rev-vdW-DF2 run on single Ti-for-Ru substitution in the uppermost atomic plane of Ru(10-10) finished: Δz of Ti from the topmost clean-surface atoms (positive outward) = 0.10 Å, shift of Ti from its lattice site = 0.10 Å, shortest d(Ti–Ru) = 2.63 Å, Bader effective charge of Ti = 1.19 e, maximum atomic displacement d_max in the host = 0.07 Å